First-principles data

[RPBE//r²SCAN+rVV10] (2×1)-reconstructed Si(100) carrying one F on every dimer atom, etch step (*Si)2(*SiF)Si• + HBr(g) → (*Si)2(*SiF)SiBr + H(g) (the dangling bond taking Br from HBr), 1.18 nm² cell (remark: not checked against measurements): adsorption energy E_ads prior to reaction, with negative values for exothermic adsorption = 0.12 eV, ΔE (separated reactants → separated products) = 0.62 eV, E(adsorbed products) − E(separated reactants) = 0.66 eV, desorption energy of the volatile product = -0.04 eV
[HSE06-D3(BJ)//r²SCAN+rVV10 with a CCSD(T) cluster correction] amorphous SiO2 with a surface OH density of 4.1 nm⁻², etch step (*O)3Si(OH) + HCOOH(g) → (*O)2Si(OCHO)(OH) + *OH (HCOOH breaking the Si-O back bond), at the Si that starts bonded to O at 1.59, O at 1.62, O at 1.64 and O at 1.65 Å, whose 1.62 Å bond breaks, 1.45 nm² cell (remark: not checked against measurements; one patch of a glass that a learned potential made; one site of one small amorphous model; the surface is metastable, as it has a lower form): adsorption energy ΔE_ads of the unreacted species (more negative = more strongly bound) = -0.90 eV, product energy relative to the separated reactants = 0.45 eV
[RPBE//r²SCAN+rVV10] hydroxylated (-111)-oriented monoclinic HfO2 bearing 2.3 terminal hydroxyls and 2.3 bridging hydroxyls (OH) per nm², etch step *Hf + *OH + HF(g) → *Hf-F + H2O(g) (HF turning OH into H2O), 1.31 nm² cell (remark: not checked against measurements): adsorption energy E_ads prior to reaction, with negative values for exothermic adsorption = -0.10 eV, ΔE (separated reactants → separated products) = -0.41 eV, overall reaction energy at the most favorable site found, separated reactants to separated products = -0.71 eV, E(adsorbed products) − E(separated reactants) = -0.87 eV
[r²SCAN+rVV10] Ru(0001), with a quarter layer of O in hcp hollows (2×2), reaction SiH3(NiPr2) → SiH3* + NiPr2* (dissociative adsorption), 1.01 nm² cell (remark: not checked against measurements): E_ads of the unreacted molecule (negative = bound) = -1.58 eV
[HSE06-D3(BJ)//r²SCAN+rVV10] hydroxylated β-Ga2O3(010), with 5.8 terminal OH and 5.8 bridging OH per nm², reaction O-H* + GaMe3 → O-GaMe2* + CH4 (first ligand exchange), 1.37 nm² cell (remark: not checked against measurements): E_ads of the unreacted molecule (negative = bound) = -1.08 eV, energy of the separated products relative to the separated reactants = -1.98 eV, reaction energy excluding product desorption (separated reactants to adsorbed products) = -2.19 eV, desorption energy of the gas-phase product = 0.21 eV
[r²SCAN+rVV10] Si0.5Ge0.5(100) surface with OH on the Si atom and H on the Ge atom of every dimer, on alternating sides of the dimer row, etch step (*Ge)(*GeH)(*Si)Si(OH) + HBr(g) → (*GeH)(*Si)SiBr(OH) + *GeH (HBr breaking the Si-Ge back bond), at the Si that starts bonded to O at 1.66, Si at 2.36, Ge at 2.39 and Ge at 2.47 Å, whose 2.39 Å bond breaks, 1.22 nm² cell (remark: not checked against measurements; one random arrangement of the alloy): adsorption energy ΔE_ads of the unreacted species (more negative = more strongly bound) = -0.48 eV, relative energy of the product at the best site found (separated reactants as zero) = -0.43 eV
[RPBE//r²SCAN+rVV10] otherwise H-covered Si(001)-2×1, reaction SiHCl3(g) → SiHCl2* + Cl* (dissociative adsorption; SiHCl2 goes to the Si atom and Cl to the Ga atom) at the two atoms of one dimer (bare Si and bare Ga), 2.36 nm² cell (remark: not checked against measurements): E_ads of the unreacted molecule (negative = bound) = 0.13 eV, reaction energy from separated reactants to product = -0.64 eV
[rev-vdW-DF2//r²SCAN+rVV10] otherwise H-covered Ge(110), reaction H2Se(g) → SeH* + H* (dissociative adsorption) at two bonded surface atoms (bare Ge and bare Ge), 1.36 nm² cell (remark: not checked against measurements): E_ads of the unreacted molecule (negative = bound) = -0.62 eV, reaction energy from separated reactants to product = -1.63 eV
[HSE06-D3(BJ)//r²SCAN+rVV10] amorphous InGaZnO4 with 6.9 OH/nm², reaction O-BCl2* + H2O → O-BCl(OH)* + HCl (co-reactant's ligand exchange; following O-H* + BCl3 → O-BCl2* + HCl; the grafted B is bonded to one O and one OH of the surface), 1.16 nm² cell (remark: not checked against measurements; one patch of a glass that a learned potential made): E_ads of the unreacted molecule (negative = bound) = -0.99 eV, energy of the separated products relative to the separated reactants = 0.09 eV, reaction energy from separated reactants to separated products, best site found = -0.08 eV
[ωB97M-V//r²SCAN+rVV10 with a CCSD(T) cluster correction] H-covered Si(001)-(2×1) whose reaction site has one C atom directly underneath, reaction PH3(g) + H* → PH2* + H2(g) (exchange with a surface group; the two bonds swap partners) at a surface Si atom, 2.36 nm² cell (remark: not checked against measurements): E_ads of the unreacted molecule (negative = bound) = -0.25 eV, energy of the separated products relative to the separated reactants = -0.21 eV, reaction energy excluding product desorption (separated reactants to adsorbed products) = -0.25 eV, desorption energy of the gas-phase product = 0.04 eV
[rev-vdW-DF2//r²SCAN+rVV10] otherwise H-covered Si0.75Ge0.25(001)-2×1, strained to the lattice of Si (−1.0%), reaction Si2H6(g) → SiH3* + SiH3* (dissociative adsorption; SiH3 goes to the Si atom and SiH3 to the Ge atom) at the two atoms of one dimer (bare Si and bare Ge), 2.36 nm² cell (remark: not checked against measurements; one random arrangement of the alloy): E_ads of the unreacted molecule (negative = bound) = -0.43 eV, reaction energy from separated reactants to product = -2.12 eV
[r²SCAN+rVV10] clean Ti(0001) surface, etch step NF3(g) → 3 F (each on 3 Ti) + N (on 3 Ti) (NF3 breaking its N-F bond), 1.19 nm² cell (remark: not checked against measurements; r2SCAN+rVV10's magnetism here may be an artefact): adsorption energy E_ads prior to reaction, with negative values for exothermic adsorption = -0.29 eV, reaction energy relative to the separated reactants = -17.82 eV
[HSE06-D3(BJ)//r²SCAN+rVV10] (111)-oriented CuO with a clean surface, ligand transfer O* + NbF5 → O-NbF4* + F*, which hands F to a top Cu atom (originally bonded to 3 O), 1.39 nm² cell (remark: not checked against measurements; r2SCAN+rVV10 distorts this crystal's cell): adsorption energy E_ads prior to reaction, with negative values for exothermic adsorption = -2.52 eV, reaction energy relative to the separated reactants = -2.38 eV
[r²SCAN+rVV10] β-Si3N4(0001) with 6.0 NH2 and 6.0 NH per nm², etch step (*N)2(*NH)SiF + HCOOH(g) → (*N)2SiF(OCHO)···*NH2 (HCOOH adding across the Si-N back bond (to *NH)), 1.50 nm² cell (remark: not checked against measurements): adsorption energy E_ads prior to reaction, with negative values for exothermic adsorption = -0.70 eV, reaction energy relative to the separated reactants = 0.36 eV, product energy relative to the isolated reactants, at the most favourable site found = 0.31 eV
[r²SCAN+rVV10] δ-ZnCl2(100) surface, ligand transfer Cl* + Al(CH3)3 → CH3* + AlCl(CH3)2, which hands CH3 to a top Zn atom (originally bonded to 4 Cl), 1.82 nm² cell (remark: not checked against measurements): adsorption energy E_ads prior to reaction, with negative values for exothermic adsorption = -0.49 eV, ΔE (separated reactants → separated products) = 0.45 eV, E(adsorbed products) − E(separated reactants) = -0.14 eV, desorption energy of the volatile product = 0.59 eV, overall reaction energy for the lowest-energy surface structure found, separated reactants to separated products = 0.24 eV
[r²SCAN+rVV10] bare InP(111)A-(2×2), reaction Zn(C2H5)2(g) → ZnC2H5* + C2H5* (dissociative adsorption; ZnC2H5 goes to the P atom and C2H5 to the In atom) at two bonded surface atoms (bare In and bare P), 1.80 nm² cell (remark: not checked against measurements): E_ads of the unreacted molecule (negative = bound) = -0.77 eV, reaction energy from separated reactants to product = -2.18 eV
[rev-vdW-DF2//r²SCAN+rVV10] (110) face of GaAs with no preadsorbed species, etch step HBr(g) → Br (on 1 Ga) + H (on 1 As) (HBr splitting its H-Br bond, starting over Ga and As), 1.35 nm² cell (remark: not checked against measurements): adsorption energy ΔE_ads of the unreacted species (more negative = more strongly bound) = -0.34 eV, product energy relative to the separated reactants = -1.13 eV, energy of the same dissociation (from the separated reactants to its lowest product found, which may be bonded otherwise than in the equation) = -1.30 eV
[rev-vdW-DF2//r²SCAN+rVV10] Mo(110) clean surface, reaction SiMe3(NMe2) → SiMe3* + NMe2* (dissociative adsorption), 1.12 nm² cell (remark: not checked against measurements): E_ads of the unreacted molecule (negative = bound) = -1.11 eV, reaction energy from separated reactants to product = -2.15 eV
[HSE06-D3(BJ)//r²SCAN+rVV10] H-covered AlN(0001)-(2×2) surface with N adatoms, reaction SiH4(g) + H* → SiH3* + H2(g) (exchange with a surface group; the molecule's H atom bonds to the surface group's H atom, and the rest of the molecule stays on the surface) at a surface N adatom, 1.00 nm² cell (remark: not checked against measurements): E_ads of the unreacted molecule (negative = bound) = -0.35 eV
[rev-vdW-DF2//r²SCAN+rVV10] hydroxylated MgO(111), with 13.1 bridging OH per nm², reaction O-H* + Hf(NMe2)4 → O-Hf(NMe2)3* + HNMe2 (first ligand exchange), 0.91 nm² cell (remark: not checked against measurements): E_ads of the unreacted molecule (negative = bound) = -0.82 eV, energy of the separated products relative to the separated reactants = -1.72 eV, reaction energy from separated reactants to separated products, best site found = -1.79 eV, reaction energy excluding product desorption (separated reactants to adsorbed products) = -1.66 eV